Calculated properties

Q: What does rVV10 give for Sb substituting for Te (site 2 of 4) in WMo3Se4Te4 (P3m1) (1 in 12)?
A: The a-axis lattice constant is 3.473 Å, the lattice constant c is 27.29 Å, the ⟨d⟩ from the doped site to its 3 NNs is 2.812 Å and the change in cell volume per atom is -0.437 %.

Task: estimate the PBEsol result for Al$_{5}$GaTi$_{6}$ (C2/m).
Answer: a-axis lattice constant 7.901 Å, cell length b 8.036 Å, lattice constant c 6.237 Å, density ρ 4.347 g/cm^3, average nearest-neighbor distance ⟨d$_{NN}$⟩ 2.787 Å and cell angle beta (conventional cell) 108.4 °

Task: estimate the PBEsol result for YLa$_{3}$O$_{6}$ (P3m1).
Answer: a-axis lattice constant 3.845 Å, lattice constant c 11.95 Å, density ρ 6.530 g/cm^3, average nearest-neighbor distance ⟨d$_{NN}$⟩ 2.358 Å and minimum distance between any two atoms 2.205 Å

Q: What does PBEsol give for Ga5AlP3As3 (Pmm2)?
A: The a-axis lattice constant is 3.928 Å, the cell length b is 3.928 Å and the lattice constant c is 16.63 Å.